Relaxed structures from a DFT study of Hf on Al's site next to S on N's site in AlN (P63mc)

They can include metastable forms and reference structures, such as a clean host or a free molecule. Learned potentials proposed many of the starting structures, and made any amorphous part.

A periodic cell (Al149HfN149S, charge +2), relaxed in r2SCAN:
300
Lattice="15.5355 0 0 -7.7677 13.4541 0 0 0 14.9367" pbc="T T T"
Al 0.009 1.8 0.002
Al 3.106 1.799 0.001
Al 6.202 1.8 0.002
Al 9.281 1.869 0.002
Al 12.466 1.869 0.002
Al -1.54 4.505 0.001
Al 1.557 4.482 0.001
Al 4.655 4.482 0.001
Al 7.751 4.505 0.001
Al -3.11 7.176 -0.001
Al -0.011 7.153 0.001
Al 3.106 7.164 0.002
Al 6.222 7.153 0.001
Al 9.321 7.176 -0.001
Al 1.507 9.795 0.002
Al 4.705 9.795 0.002
Al -4.662 9.865 -0.001
Al -6.191 12.561 0.001
Al -3.133 12.561 0.001
Al -0.086 12.553 0.002
Al 6.297 12.553 0.002
N -0.002 1.794 1.903
N 3.106 1.798 1.9
N 6.213 1.794 1.903
N 9.294 1.849 1.903
N 12.453 1.849 1.903
N -1.539 4.499 1.9
N 1.556 4.483 1.9
N 4.656 4.483 1.9
N 7.75 4.499 1.9
N 10.873 4.491 1.905
N -3.107 7.175 1.901
N -0.006 7.155 1.9
N 3.106 7.176 1.903
N 6.217 7.155 1.9
N 9.319 7.175 1.901
N 1.518 9.816 1.903
N 4.694 9.816 1.903
N -4.662 9.868 1.901
N -1.56 9.863 1.905
N 7.772 9.863 1.905
N -6.195 12.564 1.9
N -3.129 12.564 1.9
N -0.062 12.553 1.903
S 3.106 12.557 1.857
N 6.273 12.553 1.903
Al 1.559 0.902 2.493
Al 4.652 0.902 2.493
Al 7.754 0.904 2.508
Al 13.993 0.904 2.508
Al 0.006 3.591 2.493
Al 3.106 3.588 2.492
Al 6.205 3.591 2.493
Al 9.294 3.645 2.502
Al 12.453 3.645 2.502
Al -1.557 6.28 2.497
Al 1.553 6.27 2.493
Al 4.658 6.27 2.493
Al 7.769 6.28 2.497
Al 10.873 6.29 2.493
Al -0.038 8.919 2.502
Al 6.249 8.919 2.502
Al -3.118 8.964 2.493
Al 3.106 8.955 2.508
Al 9.329 8.964 2.493
Al -4.662 11.658 2.497
Al -1.617 11.654 2.502
Al 7.828 11.654 2.502
Al 10.873 1.199 2.603
Al 1.29 11.509 2.603
Al 4.921 11.509 2.603
N 1.553 0.897 4.391
N 4.659 0.897 4.391
N 7.771 0.895 4.406
N 10.873 0.926 4.439
N 13.976 0.895 4.406
N -0.001 3.588 4.391
N 3.106 3.588 4.39
N 6.213 3.588 4.391
N 9.318 3.592 4.399
N 12.429 3.592 4.399
N -1.556 6.28 4.394
N 1.552 6.279 4.391
N 4.66 6.279 4.391
N 7.768 6.28 4.394
N 10.873 6.281 4.391
N -3.11 8.969 4.391
N -0.004 8.966 4.399
N 3.106 8.974 4.406
N 6.215 8.966 4.399
N 9.321 8.969 4.391
N 1.527 11.646 4.439
N 4.685 11.646 4.439
N -4.662 11.659 4.394
N -1.559 11.66 4.399
N 7.77 11.66 4.399
Al 0.007 1.799 4.984
Al 3.106 1.797 4.982
Al 6.204 1.799 4.984
Al 9.301 1.811 5.025
Al 12.446 1.811 5.025
Al -1.548 4.49 4.988
Al 1.554 4.484 4.982
Al 4.657 4.484 4.982
Al 7.759 4.49 4.988
Al 10.873 4.494 4.988
Al -3.11 7.176 4.984
Al -0.002 7.167 4.988
Al 3.106 7.166 4.984
Al 6.214 7.167 4.988
Al 9.321 7.176 4.984
Al 1.547 9.841 5.025
Al 4.665 9.841 5.025
Al -4.662 9.865 4.984
Al -1.563 9.862 4.988
Al 7.774 9.862 4.988
Al -6.207 12.561 4.988
Al -3.117 12.561 4.988
Al -0.026 12.565 5.025
Al 3.106 12.557 4.995
Al 6.237 12.565 5.025
N 0.002 1.796 6.88
N 3.106 1.795 6.879
N 6.21 1.796 6.88
N 9.319 1.796 6.913
N 12.428 1.796 6.913
N -1.552 4.485 6.882
N 1.553 4.484 6.879
N 4.658 4.484 6.879
N 7.764 4.485 6.882
N 10.873 4.488 6.882
N -3.109 7.176 6.881
N 0 7.173 6.882
N 3.106 7.172 6.88
N 6.212 7.173 6.882
N 9.32 7.176 6.881
N -4.662 9.866 6.881
N -1.557 9.865 6.882
N 1.551 9.865 6.913
N 4.66 9.865 6.913
N 7.769 9.865 6.882
N -6.214 12.559 6.882
N -3.11 12.559 6.882
N -0.003 12.557 6.913
N 3.106 12.557 6.899
N 6.214 12.557 6.913
Al 1.556 0.899 7.471
Al 4.655 0.899 7.471
Al 7.753 0.905 7.48
Al 10.873 0.898 7.495
Al 13.994 0.905 7.48
Al 0.002 3.59 7.471
Al 3.106 3.588 7.47
Al 6.209 3.59 7.471
Al 9.319 3.603 7.475
Al 12.428 3.603 7.475
Al -1.556 6.28 7.47
Al 1.552 6.274 7.471
Al 4.659 6.274 7.471
Al 7.768 6.28 7.47
Al 10.873 6.283 7.472
Al -3.112 8.967 7.472
Al -0.014 8.961 7.475
Al 3.106 8.954 7.48
Al 6.225 8.961 7.475
Al 9.324 8.967 7.472
Al -4.662 11.659 7.47
Al -1.569 11.654 7.475
Al 1.552 11.66 7.495
Al 4.66 11.66 7.495
Al 7.78 11.654 7.475
N 1.554 0.898 9.369
N 4.657 0.898 9.369
N 7.755 0.904 9.37
N 10.873 0.891 9.422
N 13.992 0.904 9.37
N 0 3.589 9.369
N 3.106 3.588 9.369
N 6.211 3.589 9.369
N 9.319 3.6 9.368
N 12.427 3.6 9.368
N -1.557 6.28 9.366
N 1.552 6.276 9.369
N 4.66 6.276 9.369
N 7.768 6.28 9.366
N 10.873 6.282 9.369
N -3.111 8.968 9.369
N -0.012 8.963 9.368
N 3.106 8.956 9.37
N 6.223 8.963 9.368
N 9.322 8.968 9.369
N -4.662 11.658 9.366
N -1.566 11.655 9.368
N 1.557 11.663 9.422
N 4.654 11.663 9.422
N 7.777 11.655 9.368
Al 9.294 1.815 9.936
Al 12.453 1.815 9.936
Al 1.546 9.834 9.936
Al 4.665 9.834 9.936
Al -0.033 12.569 9.936
Al 6.244 12.569 9.936
Al 0.012 1.802 9.961
Al 3.106 1.797 9.958
Al 6.2 1.802 9.961
Al -1.548 4.492 9.955
Al 1.554 4.484 9.958
Al 4.657 4.484 9.958
Al 7.76 4.492 9.955
Al 10.873 4.494 9.958
Al -3.109 7.176 9.957
Al -0.004 7.167 9.955
Al 3.106 7.16 9.961
Al 6.215 7.167 9.955
Al 9.321 7.176 9.957
Al -4.662 9.866 9.957
Al -1.563 9.862 9.958
Al 7.775 9.862 9.958
Al -6.206 12.56 9.955
Al -3.118 12.56 9.955
Al 3.106 12.557 9.989
N 9.283 1.826 11.831
N 12.464 1.826 11.831
N 1.542 9.819 11.831
N 4.669 9.819 11.831
N -0.048 12.573 11.831
N 6.259 12.573 11.831
N 0.007 1.799 11.862
N 3.106 1.797 11.858
N 6.204 1.799 11.862
N -1.544 4.492 11.853
N 1.555 4.483 11.858
N 4.657 4.483 11.858
N 7.755 4.492 11.853
N 10.873 4.487 11.859
N -3.108 7.176 11.857
N -0.002 7.162 11.853
N 3.106 7.166 11.862
N 6.214 7.162 11.853
N 9.32 7.176 11.857
N -4.662 9.867 11.857
N -1.557 9.865 11.859
N 7.769 9.865 11.859
N -6.204 12.563 11.853
N -3.12 12.563 11.853
N 3.106 12.557 12.041
Al 10.873 1.054 12.336
Al 1.416 11.582 12.336
Al 4.795 11.582 12.336
Al 1.56 0.9 12.447
Al 4.651 0.9 12.447
Al 7.748 0.908 12.438
Al 13.999 0.908 12.438
Al 0.005 3.593 12.447
Al 3.106 3.588 12.446
Al 6.207 3.593 12.447
Al 9.304 3.623 12.443
Al 12.442 3.623 12.443
Al -1.557 6.28 12.444
Al 1.551 6.271 12.447
Al 4.661 6.271 12.447
Al 7.768 6.28 12.444
Al 10.873 6.286 12.447
Al -0.024 8.939 12.443
Al 3.106 8.948 12.438
Al 6.235 8.939 12.443
Al -3.115 8.966 12.447
Al 9.326 8.966 12.447
Al -4.662 11.658 12.444
Al -1.593 11.656 12.443
Al 7.804 11.656 12.443
N 1.553 0.898 14.349
N 4.658 0.898 14.349
N 10.873 1.11 14.258
N 0 3.589 14.349
N 3.106 3.588 14.346
N 6.212 3.589 14.349
N 9.304 3.631 14.342
N 12.443 3.631 14.342
N -1.559 6.281 14.342
N 1.552 6.278 14.349
N 4.659 6.278 14.349
N 7.77 6.281 14.342
N 10.873 6.287 14.346
N -0.031 8.934 14.342
N 6.242 8.934 14.342
N -3.116 8.965 14.346
N 9.327 8.965 14.346
N 1.368 11.554 14.258
N 4.844 11.554 14.258
N -4.662 11.656 14.342
N -1.6 11.653 14.342
N 7.812 11.653 14.342
N 7.777 0.891 14.35
N 13.97 0.891 14.35
N 3.106 8.981 14.35
Hf 3.106 12.557 14.35
Al 10.873 4.505 14.935
Al -1.573 9.856 14.935
Al 7.784 9.856 14.935

A periodic cell (Al149HfN149S, charge +1, net moment 1 μB), relaxed in r2SCAN:
300
Lattice="15.5355 0 0 -7.7677 13.4541 0 0 0 14.9367" pbc="T T T"
Al 0.006 1.8 0.001
Al 3.106 1.802 0.001
Al 6.207 1.8 0.001
Al 9.307 1.846 0.003
Al 12.442 1.846 0.003
Al -1.542 4.499 0
Al 1.558 4.486 0
Al 4.655 4.486 0
Al 7.755 4.499 0
Al -0.009 7.157 0
Al 6.222 7.157 0
Al 1.516 9.826 0.004
Al 4.696 9.826 0.004
Al -6.188 12.562 0.001
Al -3.135 12.562 0.001
N 0.002 1.796 1.903
N 3.106 1.8 1.9
N 6.211 1.796 1.903
N 9.291 1.849 1.911
N 12.457 1.849 1.911
N -1.538 4.499 1.901
N 1.557 4.485 1.9
N 4.656 4.485 1.9
N 7.751 4.499 1.901
N 10.874 4.491 1.905
N -3.107 7.174 1.901
N -0.006 7.154 1.901
N 3.106 7.18 1.901
N 6.219 7.154 1.901
N 9.32 7.174 1.901
N 1.513 9.814 1.909
N 4.7 9.814 1.909
N -4.661 9.868 1.9
N -1.563 9.863 1.904
N 7.775 9.863 1.904
N -6.193 12.565 1.901
N -3.13 12.565 1.901
N -0.065 12.553 1.906
S 3.106 12.562 1.863
N 6.277 12.553 1.906
Al 1.559 0.903 2.491
Al 4.654 0.903 2.491
Al 7.757 0.903 2.504
Al 13.991 0.903 2.504
Al 0.006 3.592 2.491
Al 3.106 3.59 2.491
Al 6.206 3.592 2.491
Al 9.296 3.639 2.499
Al 12.453 3.639 2.499
Al -1.556 6.279 2.496
Al 1.554 6.274 2.49
Al 4.658 6.274 2.49
Al 7.769 6.279 2.496
Al 10.874 6.286 2.492
Al -0.037 8.922 2.499
Al 6.249 8.922 2.499
Al -3.117 8.964 2.491
Al 3.106 8.965 2.502
Al 9.33 8.964 2.491
Al -4.661 11.658 2.496
Al -1.613 11.655 2.499
Al 7.826 11.655 2.499
Al 10.874 1.184 2.6
Al 1.307 11.516 2.595
Al 4.906 11.516 2.595
N 1.554 0.898 4.39
N 4.658 0.898 4.39
N 7.768 0.896 4.405
N 10.874 0.935 4.447
N 13.98 0.896 4.405
N 0 3.59 4.39
N 3.106 3.589 4.39
N 6.213 3.59 4.39
N 9.318 3.595 4.399
N 12.431 3.595 4.399
N -1.556 6.28 4.393
N 1.553 6.279 4.389
N 4.66 6.279 4.389
N 7.769 6.28 4.393
N 10.874 6.281 4.391
N -3.111 8.968 4.39
N -0.006 8.964 4.399
N 3.106 8.975 4.403
N 6.219 8.964 4.399
N 9.323 8.968 4.39
N 1.522 11.646 4.44
N 4.691 11.646 4.44
N -4.661 11.658 4.393
N -1.562 11.66 4.398
N 7.775 11.66 4.398
Al 0.007 1.799 4.982
Al 3.106 1.797 4.981
Al 6.205 1.799 4.982
Al 9.302 1.813 5.021
Al 12.447 1.813 5.021
Al -1.548 4.49 4.987
Al 1.555 4.485 4.981
Al 4.658 4.485 4.981
Al 7.761 4.49 4.987
Al 10.874 4.493 4.987
Al -3.109 7.176 4.983
Al -0.002 7.167 4.986
Al 3.106 7.169 4.98
Al 6.215 7.167 4.986
Al 9.322 7.176 4.983
Al 1.546 9.844 5.018
Al 4.667 9.844 5.018
Al -4.661 9.865 4.983
Al -1.563 9.862 4.986
Al 7.776 9.862 4.986
Al -6.206 12.561 4.986
Al -3.116 12.561 4.986
Al -0.026 12.566 5.02
Al 3.106 12.56 4.981
Al 6.239 12.566 5.02
N 0.004 1.797 6.878
N 3.106 1.796 6.879
N 6.209 1.797 6.878
N 9.317 1.798 6.908
N 12.431 1.798 6.908
N -1.552 4.485 6.882
N 1.554 4.485 6.879
N 4.659 4.485 6.879
N 7.764 4.485 6.882
N 10.874 4.487 6.882
N -3.108 7.175 6.881
N -0.001 7.172 6.88
N 3.106 7.171 6.876
N 6.213 7.172 6.88
N 9.321 7.175 6.881
N -4.661 9.866 6.88
N -1.558 9.864 6.879
N 1.551 9.864 6.906
N 4.662 9.864 6.906
N 7.771 9.864 6.879
N -6.212 12.56 6.88
N -3.111 12.56 6.88
N -0.006 12.559 6.908
N 3.106 12.557 6.885
N 6.218 12.559 6.908
Al 1.556 0.9 7.471
Al 4.657 0.9 7.471
Al 7.754 0.906 7.476
Al 10.874 0.896 7.485
Al 13.994 0.906 7.476
Al 0.003 3.59 7.471
Al 3.106 3.589 7.47
Al 6.21 3.59 7.471
Al 9.319 3.6 7.476
Al 12.429 3.6 7.476
Al -1.556 6.279 7.471
Al 1.553 6.276 7.47
Al 4.66 6.276 7.47
Al 7.768 6.279 7.471
Al 10.874 6.281 7.473
Al -3.111 8.967 7.472
Al -0.012 8.962 7.472
Al 3.106 8.956 7.473
Al 6.225 8.962 7.472
Al 9.324 8.967 7.472
Al -4.661 11.659 7.47
Al -1.568 11.654 7.472
Al 1.554 11.662 7.486
Al 4.659 11.662 7.486
Al 7.78 11.654 7.472
N 1.555 0.898 9.368
N 4.658 0.898 9.368
N 7.756 0.906 9.363
N 10.874 0.889 9.399
N 13.993 0.906 9.363
N 0.001 3.59 9.369
N 3.106 3.589 9.369
N 6.211 3.59 9.369
N 9.321 3.597 9.368
N 12.428 3.597 9.368
N -1.557 6.278 9.367
N 1.552 6.277 9.368
N 4.661 6.277 9.368
N 7.769 6.278 9.367
N 10.874 6.279 9.37
N -3.111 8.967 9.37
N -0.013 8.962 9.362
N 3.106 8.956 9.36
N 6.226 8.962 9.362
N 9.323 8.967 9.37
N -4.661 11.657 9.366
N -1.568 11.653 9.362
N 1.556 11.663 9.403
N 4.657 11.663 9.403
N 7.781 11.653 9.362
Al 9.304 1.806 9.941
Al 12.445 1.806 9.941
Al 1.547 9.839 9.93
Al 4.665 9.839 9.93
Al -0.03 12.568 9.929
Al 6.243 12.568 9.929
Al 0.009 1.8 9.962
Al 3.106 1.796 9.959
Al 6.204 1.8 9.962
Al -1.551 4.488 9.958
Al 1.554 4.485 9.959
Al 4.659 4.485 9.959
Al 7.763 4.488 9.958
Al 10.874 4.489 9.961
Al -3.109 7.174 9.959
Al -0.004 7.169 9.956
Al 3.106 7.165 9.96
Al 6.217 7.169 9.956
Al 9.322 7.174 9.959
Al -4.661 9.865 9.958
Al -1.561 9.862 9.958
Al 7.773 9.862 9.958
Al -6.207 12.559 9.955
Al -3.115 12.559 9.955
Al 3.106 12.557 9.995
N 9.291 1.814 11.83
N 12.457 1.814 11.83
N 1.541 9.818 11.816
N 4.672 9.818 11.816
N -0.052 12.574 11.813
N 6.265 12.574 11.813
N 0.007 1.799 11.861
N 3.106 1.798 11.858
N 6.205 1.799 11.861
N -1.547 4.488 11.854
N 1.555 4.485 11.858
N 4.658 4.485 11.858
N 7.76 4.488 11.854
N 10.874 4.484 11.861
N -3.108 7.174 11.858
N -0.003 7.163 11.853
N 3.106 7.168 11.859
N 6.216 7.163 11.853
N 9.321 7.174 11.858
N -4.661 9.866 11.857
N -1.557 9.864 11.859
N 7.77 9.864 11.859
N -6.202 12.563 11.852
N -3.12 12.563 11.852
N 3.106 12.55 11.982
Al 1.43 11.591 12.332
Al 4.783 11.591 12.332
Al 1.559 0.899 12.447
Al 4.654 0.899 12.447
Al 7.755 0.902 12.439
Al 13.993 0.902 12.439
Al 10.874 1.011 12.385
Al 0.004 3.592 12.448
Al 3.106 3.589 12.447
Al 6.209 3.592 12.448
Al 9.31 3.605 12.447
Al 12.439 3.605 12.447
Al -1.556 6.277 12.446
Al 1.552 6.275 12.447
Al 4.661 6.275 12.447
Al 7.769 6.277 12.446
Al 10.874 6.28 12.449
Al -0.016 8.945 12.447
Al 6.229 8.945 12.447
Al -3.112 8.965 12.448
Al 3.106 8.961 12.433
Al 9.325 8.965 12.448
Al -4.661 11.659 12.445
Al -1.585 11.659 12.443
Al 7.798 11.659 12.443
N 1.303 11.544 14.219
N 4.91 11.544 14.219
N 1.556 0.901 14.349
N 4.657 0.901 14.349
N 10.874 1.109 14.264
N 0.003 3.591 14.349
N 3.106 3.59 14.346
N 6.209 3.591 14.349
N 9.302 3.625 14.345
N 12.446 3.625 14.345
N -1.557 6.279 14.344
N 1.554 6.279 14.349
N 4.658 6.279 14.349
N 7.77 6.279 14.344
N 10.874 6.283 14.348
N -0.026 8.933 14.346
N 6.238 8.933 14.346
N -3.115 8.964 14.347
N 3.106 8.986 14.34
N 9.327 8.964 14.347
N -4.661 11.656 14.343
N -1.613 11.655 14.343
N 7.825 11.655 14.343
N 7.771 0.896 14.351
N 13.978 0.896 14.351
Hf 3.106 12.458 14.393
Al 10.874 4.494 14.933
Al -3.109 7.174 14.935
Al 3.106 7.176 14.934
Al 9.321 7.174 14.935
Al -4.661 9.865 14.934
Al -1.567 9.859 14.931
Al 7.78 9.859 14.931
Al -0.087 12.554 14.933
Al 6.3 12.555 14.933

A periodic cell (Al149HfN149S, net moment 2 μB), relaxed in r2SCAN:
300
Lattice="15.5355 0 0 -7.7677 13.4541 0 0 0 14.9367" pbc="T T T"
Al 3.106 1.799 0
Al 9.309 1.838 0.004
Al 12.438 1.838 0.004
Al -1.542 4.499 0.001
Al 1.556 4.483 0
Al 4.655 4.483 0
Al 7.753 4.499 0.001
Al -0.007 7.157 0.001
Al 6.219 7.157 0.001
Al 1.52 9.835 0.004
Al 4.692 9.835 0.004
Al -0.045 12.545 0.004
Al 6.256 12.545 0.004
Al -6.196 12.561 0.001
Al -3.128 12.561 0.001
S 3.106 12.557 1.837
N -0.001 1.794 1.903
N 3.106 1.799 1.901
N 6.212 1.794 1.903
N 9.293 1.854 1.915
N 12.454 1.854 1.915
N -1.538 4.5 1.903
N 1.556 4.483 1.901
N 4.655 4.483 1.901
N 7.75 4.5 1.903
N 10.873 4.494 1.905
N -3.107 7.175 1.901
N -0.006 7.154 1.903
N 3.106 7.175 1.903
N 6.218 7.154 1.903
N 9.319 7.175 1.901
N 1.514 9.813 1.915
N 4.697 9.813 1.915
N -4.662 9.868 1.901
N -1.563 9.862 1.905
N 7.775 9.862 1.905
N -6.194 12.564 1.903
N -3.13 12.564 1.903
N -0.066 12.551 1.915
N 6.278 12.551 1.915
Al 1.556 0.901 2.489
Al 4.656 0.901 2.489
Al 7.764 0.899 2.5
Al 13.983 0.899 2.5
Al 0.004 3.589 2.489
Al 3.106 3.588 2.491
Al 6.207 3.589 2.489
Al 9.298 3.637 2.497
Al 12.449 3.637 2.497
Al -1.556 6.28 2.495
Al 1.554 6.274 2.489
Al 4.658 6.274 2.489
Al 7.768 6.28 2.495
Al 10.873 6.287 2.489
Al -0.032 8.926 2.497
Al 6.244 8.926 2.497
Al -3.116 8.965 2.489
Al 3.106 8.967 2.5
Al 9.327 8.965 2.489
Al -4.662 11.659 2.495
Al -1.608 11.655 2.497
Al 7.82 11.655 2.497
Al 10.873 1.156 2.591
Al 1.328 11.531 2.591
Al 4.883 11.531 2.591
N 1.554 0.897 4.39
N 4.657 0.897 4.39
N 7.767 0.897 4.404
N 10.873 0.937 4.447
N 13.98 0.897 4.404
N 0 3.59 4.39
N 3.106 3.588 4.391
N 6.212 3.59 4.39
N 9.317 3.599 4.399
N 12.43 3.599 4.399
N -1.557 6.28 4.394
N 1.551 6.277 4.39
N 4.66 6.277 4.39
N 7.769 6.28 4.394
N 10.873 6.283 4.39
N -3.112 8.968 4.39
N -0.009 8.961 4.399
N 3.106 8.97 4.404
N 6.221 8.961 4.399
N 9.323 8.968 4.39
N 1.518 11.641 4.447
N 4.694 11.641 4.447
N -4.662 11.657 4.394
N -1.566 11.658 4.399
N 7.778 11.658 4.399
Al 0.005 1.798 4.979
Al 3.106 1.796 4.98
Al 6.206 1.798 4.979
Al 9.303 1.813 5.013
Al 12.444 1.813 5.013
Al -1.549 4.491 4.985
Al 1.554 4.484 4.98
Al 4.658 4.484 4.98
Al 7.76 4.491 4.985
Al 10.873 4.494 4.984
Al -3.11 7.177 4.983
Al -0.003 7.168 4.985
Al 3.106 7.168 4.979
Al 6.215 7.168 4.985
Al 9.321 7.177 4.983
Al 1.545 9.842 5.013
Al 4.667 9.842 5.013
Al -4.662 9.865 4.983
Al -1.563 9.862 4.984
Al 7.774 9.862 4.984
Al -6.208 12.56 4.985
Al -3.116 12.56 4.985
Al -0.026 12.563 5.013
Al 3.106 12.557 4.967
Al 6.238 12.563 5.013
N 0.005 1.798 6.875
N 3.106 1.796 6.879
N 6.206 1.798 6.875
N 9.314 1.8 6.901
N 12.432 1.8 6.901
N -1.551 4.487 6.88
N 1.553 4.484 6.879
N 4.658 4.484 6.879
N 7.762 4.487 6.88
N 10.873 4.49 6.879
N -3.109 7.176 6.881
N -0.001 7.171 6.88
N 3.106 7.168 6.875
N 6.213 7.171 6.88
N 9.32 7.176 6.881
N -4.662 9.866 6.881
N -1.559 9.864 6.879
N 1.55 9.859 6.901
N 4.662 9.859 6.901
N 7.771 9.864 6.879
N -6.212 12.56 6.88
N -3.112 12.56 6.88
N -0.009 12.559 6.901
N 3.106 12.557 6.874
N 6.221 12.559 6.901
Al 1.555 0.899 7.471
Al 4.656 0.899 7.471
Al 7.754 0.904 7.47
Al 10.873 0.895 7.474
Al 13.993 0.904 7.47
Al 0.002 3.59 7.471
Al 3.106 3.588 7.47
Al 6.21 3.59 7.471
Al 9.319 3.601 7.471
Al 12.428 3.601 7.471
Al -1.556 6.279 7.472
Al 1.552 6.275 7.471
Al 4.659 6.275 7.471
Al 7.767 6.279 7.472
Al 10.873 6.282 7.474
Al -3.111 8.968 7.474
Al -0.012 8.962 7.471
Al 3.106 8.955 7.47
Al 6.223 8.962 7.471
Al 9.322 8.968 7.474
Al -4.662 11.66 7.472
Al -1.566 11.655 7.471
Al 1.554 11.661 7.474
Al 4.658 11.661 7.474
Al 7.778 11.655 7.471
N 1.554 0.898 9.368
N 4.657 0.898 9.368
N 7.753 0.905 9.353
N 10.873 0.894 9.382
N 13.994 0.905 9.353
N 0 3.59 9.368
N 3.106 3.588 9.369
N 6.211 3.59 9.368
N 9.32 3.602 9.36
N 12.427 3.602 9.36
N -1.557 6.28 9.367
N 1.552 6.277 9.368
N 4.66 6.277 9.368
N 7.768 6.28 9.367
N 10.873 6.281 9.371
N -3.111 8.968 9.371
N -0.013 8.962 9.36
N 3.106 8.954 9.353
N 6.225 8.962 9.36
N 9.322 8.968 9.371
N -4.662 11.658 9.367
N -1.567 11.654 9.36
N 1.555 11.662 9.382
N 4.657 11.662 9.382
N 7.779 11.654 9.36
Al 9.302 1.807 9.928
Al 12.445 1.807 9.928
Al 1.55 9.845 9.928
Al 4.662 9.845 9.928
Al -0.022 12.566 9.928
Al 6.233 12.566 9.928
Al 0.005 1.798 9.961
Al 3.106 1.795 9.96
Al 6.206 1.798 9.961
Al -1.552 4.488 9.958
Al 1.553 4.485 9.96
Al 4.659 4.485 9.96
Al 7.764 4.488 9.958
Al 10.873 4.489 9.961
Al -3.109 7.176 9.961
Al -0.003 7.172 9.958
Al 3.106 7.168 9.961
Al 6.214 7.172 9.958
Al 9.32 7.176 9.961
Al -4.662 9.866 9.961
Al -1.558 9.865 9.961
Al 7.77 9.865 9.961
Al -6.211 12.558 9.958
Al -3.113 12.558 9.958
Al 3.106 12.557 9.988
N 9.284 1.823 11.808
N 12.463 1.823 11.808
N 1.545 9.821 11.808
N 4.666 9.821 11.808
N -0.045 12.574 11.808
N 6.256 12.574 11.808
N 0.006 1.798 11.859
N 3.106 1.796 11.858
N 6.206 1.798 11.859
N -1.547 4.491 11.854
N 1.554 4.484 11.858
N 4.658 4.484 11.858
N 7.758 4.491 11.854
N 10.873 4.485 11.86
N -3.109 7.176 11.859
N -0.003 7.166 11.854
N 3.106 7.167 11.859
N 6.214 7.166 11.854
N 9.32 7.176 11.859
N -4.662 9.866 11.859
N -1.555 9.866 11.86
N 7.767 9.866 11.86
N -6.206 12.561 11.854
N -3.118 12.561 11.854
N 3.106 12.557 11.932
Al 1.555 0.898 12.448
Al 4.657 0.898 12.448
Al 7.764 0.899 12.437
Al 13.983 0.898 12.437
Al 10.873 1.014 12.358
Al 0.001 3.59 12.448
Al 3.106 3.588 12.447
Al 6.211 3.59 12.448
Al -1.555 6.279 12.448
Al 1.552 6.276 12.448
Al 4.66 6.276 12.448
Al 7.766 6.279 12.448
Al 3.106 8.967 12.437
Al 1.451 11.602 12.358
Al 4.761 11.602 12.358
Al -4.662 11.661 12.448
Al 9.309 3.601 12.45
Al 12.438 3.601 12.45
Al 10.873 6.28 12.451
Al -3.109 8.969 12.451
Al -0.007 8.954 12.45
Al 6.218 8.954 12.45
Al 9.321 8.969 12.451
Al -1.571 11.663 12.45
Al 7.783 11.663 12.45
N 10.873 1.194 14.213
N 1.295 11.512 14.212
N 4.916 11.512 14.212
N 7.769 0.895 14.344
N 13.978 0.895 14.344
N 3.106 3.588 14.347
N 9.294 3.631 14.347
N 12.453 3.631 14.347
N -1.557 6.28 14.345
N 7.768 6.28 14.345
N 10.873 6.284 14.349
N -0.026 8.925 14.347
N 6.237 8.925 14.347
N -3.113 8.967 14.349
N 3.106 8.973 14.344
N 9.325 8.967 14.349
N -4.662 11.659 14.345
N -1.605 11.662 14.347
N 7.817 11.662 14.347
N 1.555 0.901 14.35
N 4.656 0.901 14.35
N 0.004 3.589 14.35
N 6.208 3.589 14.35
N 1.554 6.274 14.35
N 4.658 6.274 14.35
Hf 3.106 12.557 14.388
Al -0.001 1.794 14.935
Al 6.213 1.794 14.935
Al 10.873 4.488 14.93
Al -3.108 7.175 14.934
Al 3.106 7.176 14.935
Al 9.319 7.175 14.934
Al -4.662 9.867 14.934
Al -1.557 9.865 14.93
Al 7.769 9.865 14.93
